Computed values

In5P3AsSb [R3m], (11-20) surface, 8.7 Å film; PET-MAD-S 1.6 (machine-learned potential); surface energy 0.57 J/m²
ScGaZnO4 [R3m], (11-20) face, 4.9 Å thick layer; GGA-PBEsol; surface energy 1.29 J/m²
A-type Lu2O3 [P-3m1], (0001) surface, 17.2 Å film; WC (remark: doubtful: it includes the strain energy of another functional's geometry); surface energy 0.96 J/m²
Li2PtSb [F-43m], (110) face, 18.0 Å thick layer; GGA-PBE; surface energy 0.61 J/m²
Sn2Si3CGe4 [Imm2], (010) face, 7.9 Å thick layer; r²SCAN (remark: doubtful: it includes the strain energy of another functional's geometry); surface energy 1.07 J/m²
MnGaGe [P4/nmm], (100) face, 3.9 Å thick layer; SevenNet-l3i5 (machine-learned potential); surface energy 0.87 J/m²
AuCuSn8 [C222], (010) face, 17.4 Å thick layer; GGA-PBEsol; surface energy 0.45 J/m²
delafossite silver indium oxide [R-3m], (11-20) face, 8.2 Å thick layer; LAK (remark: doubtful: it includes the strain energy of another functional's geometry); surface energy 1.07 J/m²
PbZnO2 [P21/m], (010) face, 9.2 Å thick layer; GGA-PBEsol (remark: doubtful: the cells may differ in a second way, such as a distortion that only some of them made, so their differences needn't come from the stated change); surface energy 0.40 J/m²
zinc-blende gallium antimonide [F-43m], (110) face, 17.6 Å thick layer; rev-vdW-DF2 (remark: doubtful: it includes the strain energy of another functional's geometry); surface energy 0.57 J/m²
WMoGe2Si2 [Cmmm], (010) surface, 12.1 Å film; GGA-PBE; surface energy 1.66 J/m²
α-CeIr2Si2, (100) face, 6.1 Å thick layer; PET-OMat-S (machine-learned potential); surface energy 1.78 J/m²
dicopper antimonide [P4/nmm], (100) face, 10.1 Å thick layer; GGA-PBEsol (remark: doubtful: it includes the strain energy of another functional's geometry); surface energy 0.97 J/m²
YInN2 [P4/mmm], (110) surface, 9.5 Å film; MACE-MPA-0 (machine-learned potential); surface energy 0.81 J/m²
germania [P43212], (001) face, 7.3 Å thick layer; SevenNet-l3i5 (machine-learned potential); surface energy 1.36 J/m²
CsCl-type ruthenium aluminide, (110) face, 6.4 Å thick layer; GGA-PBE; surface energy 2.23 J/m²
potassium aluminum molybdate [P-3m1], (10-10) face, 4.9 Å thick layer; PET-OMat-S (machine-learned potential); surface energy 1.81 J/m²
Mg2Zn [C2/c], (001) face, 10.0 Å thick layer; LDA (remark: doubtful: it includes the strain energy of another functional's geometry); surface energy 0.65 J/m²
ThCr2Si2-type BaZn2P2, (100) face, 4.0 Å thick layer; r²SCAN; surface energy 0.66 J/m²
BaCaF4 [R-3m], (11-20) face, 6.3 Å thick layer; PW91 (remark: doubtful: it includes the strain energy of another functional's geometry); surface energy 0.54 J/m²
GaAlNP [R3m], (11-20) surface, 7.1 Å film; WC (remark: doubtful: it includes the strain energy of another functional's geometry); surface energy 0.66 J/m²
TaMo2 [Fmmm], (100) face, 4.8 Å thick layer; GGA-PBEsol; surface energy 3.60 J/m²
GaAlP2 [R3m], (11-20) surface, 11.7 Å film; PET-OMAD-S (machine-learned potential); surface energy 0.95 J/m²
Li4PH [I41/a], (001) face, 15.1 Å thick layer; WC (remark: doubtful: it includes the strain energy of another functional's geometry); surface energy 0.73 J/m²
lutetium [P63/mmc], (0001) face, 16.1 Å thick layer; GGA-PBE; surface energy 1.17 J/m²
TiTaSi4 [Amm2], (010) face, 7.1 Å thick layer; PET-MAD-S 1.6 (machine-learned potential); surface energy 2.15 J/m²
Ti4SiPd [P-6m2], (11-20) face, 4.5 Å thick layer; PET-MAD-S 1.6 (machine-learned potential); surface energy 1.79 J/m²
Li4SSe [R-3m], (11-20) face, 10.4 Å thick layer; PBE+D4; surface energy 0.61 J/m²
TiSiC2 [R3m], (11-20) surface, 4.8 Å film; GGA-PBE; surface energy 2.06 J/m²
BeTiCTe [R3m], (11-20) surface, 5.0 Å film; GGA-PBE (remark: doubtful: it includes the strain energy of another functional's geometry); surface energy -0.26 J/m²
InGa3AlP5 [R3m], (11-20) face, 5.9 Å thick layer; r²SCAN; surface energy 0.91 J/m²
WP2 [Cmc21], (010) surface, 22.2 Å film; GGA-PBE (remark: doubtful: it includes the strain energy of another functional's geometry); surface energy 1.39 J/m²